DFT results

1. AlCl3 adsorbed on hydroxylated monoclinic ZrO2(-111), with 2.3 terminal OH, 2.3 bridging OH and 2.3 H2O per nm², coverage 0.75 per nm², intact: r2SCAN+rVV10 (remark: distant slab atoms move, so it may depend on the cell's size; a bond of the surface opens) E_def(surface) 1.85 eV, molecular deformation energy on adsorption 2.23 eV, adsorbate-slab interaction energy, excluding deformation energies -7.54 eV, Ec^nl contribution to E_ads -0.45 eV, zero-point vibrational energy difference upon adsorption 0.04 eV, ω_max of the adsorbate (harmonic) 616 cm⁻¹
2. gaseous SMe⁺, triplet, cation of: methanethiyl radical: ωB97X-D3(BJ) bond length r(C-H) 1.100 angstrom, R_C–S 1.729 angstrom
3. Ir_4 cluster adsorbed on Cu(111), lowest-energy non-flat-lying structure: r2SCAN+rVV10 shortest intracluster Ir–Ir distance 2.40 angstrom, min. distance to a surface copper atom 2.41 angstrom, Q_Bader of the cluster -0.60 e, total Hirshfeld spin moment of the cluster 2.7 μB, E_adh (vs. isolated cluster at its as-adsorbed geometry, positive if bound) 8.84 eV
4. wurtzite GaN co-doped with Zn (25% of cation sites) and Zr (25% of cation sites), zero stress, single Ga₂₄Zn₁₂Zr₁₂N₄₈ SQS, monodomain state: r2SCAN+rVV10 (remark: not checked against measurements) elastic modulus C11 264 GPa, elastic modulus C12 137 GPa, elastic modulus C13 121 GPa, elastic modulus C33 203 GPa, elastic modulus C44 70 GPa
5. In-Ga-Zn oxide (amorphous, 3:1:2 metal atomic ratio), O atom (of a hydroxyl; neighbours In at 2.21 Å (which has 6 O), In at 2.21 Å (5 O), In at 2.21 Å (6 O); H at 0.999 Å; 1.0 Å from the defect) at interstitial H (charge +1; as a hydroxyl; nearest metals Ga at 2.4 Å, In at 2.6 Å, In at 2.6 Å, Zn at 2.7 Å and In at 2.8 Å): HSE06 ΔSCF on r2SCAN geometries (remark: a learned potential made the glass; without the cell's charged background, about 0.2 eV higher per unit of positive charge) O 1s core-level shift (CLS) from the mean O binding energy in the pristine film 1.25 eV
6. gas-phase dissociative ionization e⁻ + HfCp(NMe2) → Hf(NMe2) + Cp⁺ + 2 e⁻: ωB97M-V//ωB97X-D3(BJ) (remark: not checked against measurements; spin-contaminated) reaction threshold energy from thermochemistry at 0 K 12.50 eV
7. initially bare RuO₂(110), after replacing 7.7 O per nm² by 2 Cl each, 1.18 nm² surface cell: rev-vdW-DF2//r2SCAN+rVV10 (remark: a rebuilt layer, which a real surface needn't reach; its electronic state is in doubt) surface work function 6.86 eV, change in surface work function compared with the surface before modification 1.09 eV
8. Si-terminated (210) surface of TiSi (indexed with b < c < a) with a layer of adsorbed Cl atoms, surface cell area 0.97 nm²: optB88-vdW//rev-vdW-DF2 (remark: not checked against measurements; at best metastable in rev-vdW-DF2; may be far too high, as forms that rebuild the surface were set aside) integral formation energy per adsorbate at 13.3 nm⁻², referred to gaseous Cl₂ -1.33 eV
9. a-InGaZnO₄ at a low density of 5.24 g/cm³, O atom (bonded to 1 In, 1 Ga and 1 Zn; 4.00 Å from the defect) at interstitial H (charge -1; as a hydroxyl; nearest metals Zn at 2.5 Å, In at 2.7 Å, Zn at 2.7 Å, Ga at 3.0 Å and Zn at 3.2 Å): LAK on r2SCAN geometries (remark: such values missed their lab check; a learned potential made the glass; metals trap two of the electrons, and in HSE06 such forms are almost never as stable as charge +1; includes a lasting rearrangement of the glass) ¹⁷O QCC (C_Q) 4.11 MHz
10. Ga(OH)₂(H₂O)–OGa(OH)₂(H₂O) + H2O (aqueous Ga–O cleavage assisted by NH₃, Ga₂O₃ cluster model), 3 more waters included explicitly, 1 mol dm⁻³ etchant, proceeds by hydrolysis: PBE0-D3(BJ)/SMD//B3LYP-D4 (remark: this method missed its lab check; the change with temperature is unreliable; the metal has fewer neighbors than in many solids, so may react far more easily than its film; the metal may hold too few waters; ωB97M-V's barriers on metals are below measured ones; forms with a further bridge, which can be much lower, were left out) log10 of the per-bond transition state theory rate in s⁻¹ at 80 °C in 1 M etchant 7.7
11. aqueous WO₂(OH)-OWO₂OH + HF reaction (W–O cleavage, WO₃ cluster model), 3 additional explicit water molecules, 1 M etchant, pathway in which the metal first binds the incoming group: PBE0-D3(BJ)/SMD//B3LYP-D4 (remark: this method missed its lab check; includes the metal's uptake of water; the metal may hold too few waters; forms with a further bridge, which can be much lower, were left out) ΔG of the reactant complex vs. separated reactants (25 °C) -9.6 kJ mol⁻¹, Gibbs free energy change from the separated reactants to the bond-intact intermediate bearing a new non-water ligand on the metal center at 25 °C -42.0 kJ mol⁻¹, G_rel(TS2) at 25 °C (W–O bond rupture, isolated reactants = 0) -0.6 kJ mol⁻¹, free energy of the product complex with respect to the isolated reactants at 25 °C -9.0 kJ mol⁻¹
12. stepped Si(001)-2x1:Cl surface, SB steps, rebonded edge structure, reaction SiCl2(g) + Cl* → SiCl3* (insertion in a surface bond) at a surface Si atom that is rebonded to a step, 4.73 nm² surface cell: RPBE//r2SCAN+rVV10 (remark: not checked against measurements) adsorption energy before reaction, E(adsorbed) − E(separated) 0.38 eV, reaction energy relative to the separated reactants -0.79 eV
13. polar orthorhombic (Pca21) ZrO2 with Al on 6.25% of the cation sites and compensating vacancies on 1.56% of the O sites, (001) film at +1% biaxial strain, one quasi-random Zr30Al2O63 cell, lowest unconstrained path found for polarization reversal in 32 formula units: r2SCAN+rVV10 (remark: not checked against measurements; the path passes a structure below both polar states) activation barrier for ferroelectric switching 16.7 meV per formula unit
14. gas-phase dissociation S(OH)(OiPr)⁻ (rearranged) → S(OiPr)⁻ + OH: ωB97M-V//ωB97X-D3(BJ) (remark: not checked against measurements) ΔE_diss(0 K) 2.64 eV
15. free pair of neutral iodine and tungsten atoms, head-on approach along the lowest potential curve found, at the stated c.m. energy: scalar-relativistic PBE0 (remark: not checked against measurements) distance of closest approach at 300 eV 1.008 angstrom, distance of closest approach at 1000 eV 0.751 angstrom, distance of closest approach at 3000 eV 0.554 angstrom
16. a shorted capacitor of polar (Pca21) Hf0.5Zr0.5O2 (111) between Ru(0001) electrodes, 6 cation planes thick, ordered alloy, hcp Ru strained to fit the film, abrupt single-domain model, polarization counted from cubic fluorite, polarized from bottom to top, with one added O atom just above cation plane 1 from the bottom (by its place in the cubic fluorite), one per 45 Å², neutral cell: RPBE on r2SCAN+rVV10 geometries (remark: not checked against measurements; the defect is spread over several sites) formation energy of the added O (relative to O2 at 0 K, uncorrected) -1.19 eV